Simulation summary

OSG network (SiCOH) of composition Si27C18O45H54 with 1.5 silicon atoms per CH3 group, reaction Si-O + H2 → Si-H + H-O of one molecule with one Si-O bond, one site selected for low final-state energy, d(Si–O) = 1.63 Å, ∠Si–O–Si = 140°, attacked Si with 3 O and 1 C neighbors, leaving O with 2 Si by rev-vdW-DF2 on r²SCAN+rVV10 geometries (remark: not checked against measurements; the glass is a bond-switching model) → pre-reactive complex energy relative to the separated reactants (free molecule and empty glass) -0.12 eV
amorphous Si4O5N2, reaction Si-N + HF → Si-F + H-N of one molecule with one Si-N bond, at one 1.71 Å bond picked as typical, with the attacked Si bonded to 1 O and 3 N, and the leaving N to 3 Si at angles of 113° and 119° to the bond by PBE0-D3(BJ) on r²SCAN+rVV10 geometries (remark: not checked against measurements; a learned potential made the glass) → pre-reactive complex energy relative to the separated reactants (free molecule and empty glass) -0.42 eV
hydrogenated amorphous silicon carbon nitride (SiCN:H) with 39 at.% H (model composition Si36N22C28H54), reaction Si-C + HCl → Si-Cl + H-C of one molecule with one Si-C bond, at one 1.89 Å bond picked for a low transition state and for a low product, with the attacked Si bonded to 1 H, 1 N and 2 C, and the leaving C to 1 H and 3 Si at angles of 90°, 110° and 146° to the bond by rev-vdW-DF2 on r²SCAN+rVV10 geometries (remark: not checked against measurements; the glass is a bond-switching model) → pre-reactive complex energy relative to the separated reactants (free molecule and empty glass) -0.45 eV
hydrogenated amorphous silicon carbide (SiC:H) with 42% H (modelled as Si40C44H60), reaction Si-CH3 + NH3 → Si-NH2 + CH4 of one molecule with one Si-CH3 bond, at one 1.85 Å bond picked for a low transition state, with the attacked Si bonded to 4 C, and the leaving C to 3 H and 1 Si at angles of 105°, 111° and 116° to the bond by r²SCAN on r²SCAN+rVV10 geometries (remark: not checked against measurements; the glass is a bond-switching model) → pre-reactive complex energy relative to the separated reactants (free molecule and empty glass) 0.05 eV
low-density a-SiO2, reaction Si-O + H2O → Si-OH + H-O of one molecule with one Si-O bond, for one representative 1.63 Å Si–O bond, attacked Si coordinated by 4 O, leaving O by 2 Si, Si–O–Si angle 136° by rev-vdW-DF2 on r²SCAN+rVV10 geometries (remark: not checked against measurements; the glass is a bond-switching model) → pre-reactive complex energy relative to the separated reactants (free molecule and empty glass) -0.02 eV
amorphous Hf2Si2O5N2, reaction Hf-N + H2O → Hf-OH + H-N of one molecule with one Hf-N bond, at one 2.01 Å bond picked for a low transition state, with the attacked Hf bonded to 3 O and 2 N, and the leaving N to 4 Hf at angles of 96°, 103° and 151° to the bond by PBE0-D3(BJ) on r²SCAN+rVV10 geometries (remark: not checked against measurements; a learned potential made the glass; other bonds change too; the search is unsure in glasses with a metal) → pre-reactive complex energy relative to the separated reactants (free molecule and empty glass) -0.77 eV
amorphous organosilica (SiCOH) with a quarter of its siloxane linkages replaced by Si-CH2-Si (represented by Si32C16O48H32), reaction Si-C + HCl → Si-Cl + H-C of one molecule with one Si-C bond, a single 1.9 Å bond, picked for its low product energy, between the attacked Si (bound to 1 O, 3 C) and the leaving C (bound to 2 H, 2 Si, angles to the bond 108°, 109°, 117°) by rev-vdW-DF2 on r²SCAN+rVV10 geometries (remark: not checked against measurements; the glass is a bond-switching model) → pre-reactive complex energy relative to the separated reactants (free molecule and empty glass) -0.13 eV
hydrogenated amorphous silicon carbon nitride (SiCN:H) with 21 at.% H (model composition Si46N32C26H28), reaction Si-C + HF → Si-F + H-C of one molecule with one Si-C bond, reaction at Si having 2 Si–N and 2 Si–C bonds, cleaving a representative 1.91 Å bond to C that is 4-fold coordinated by Si at 98°, 118° and 137° to the cleaved bond by PBE0-D3(BJ) on r²SCAN+rVV10 geometries (remark: not checked against measurements; the glass is a bond-switching model; this glass's gap and easiest reactions may be those of defects) → pre-reactive complex energy relative to the separated reactants (free molecule and empty glass) 0.28 eV
amorphous SiBCN with 8% H (modelled as Si28B24N54C8H10), reaction Si-N + HF → Si-F + H-N of one molecule with one Si-N bond, at one 1.74 Å bond picked as typical, with the attacked Si bonded to 4 N, and the leaving N to 1 B and 2 Si at angles of 116° and 121° to the bond by r²SCAN+rVV10 (remark: not checked against measurements; the glass is a bond-switching model; other bonds change too; this glass's gap and easiest reactions may be those of defects) → pre-reactive complex energy relative to the separated reactants (free molecule and empty glass) 0.08 eV
hydrogenated amorphous silicon nitride (a-SiN:H, 20 at.% H, Si44N62H26 supercell), reaction Si-H + HBr → Si-Br + H2 of one molecule with one Si-H bond, single site chosen for low TS energy, bond length: 1.48 Å, attacked Si coordination: H 1.48 Å, N 1.72 Å, N 1.73 Å, N 1.75 Å, leaving H coordination: 1 Si by r²SCAN on r²SCAN+rVV10 geometries (remark: not checked against measurements; the glass is a bond-switching model) → pre-reactive complex energy relative to the separated reactants (free molecule and empty glass) -0.39 eV
amorphous silicon nitride with excess silicon and 13 at.% incorporated H (SiN:H, simulated as Si52N56H16), reaction Si-N + H2O → Si-OH + H-N of one molecule with one Si-N bond, Si bonded to 3 N and 1 Si is attacked and N bonded to 3 Si leaves, its back bonds at 103° and 113° to the one 1.78 Å bond chosen for a low TS by r²SCAN on r²SCAN+rVV10 geometries (remark: not checked against measurements; the glass is a bond-switching model) → pre-reactive complex energy relative to the separated reactants (free molecule and empty glass) -0.40 eV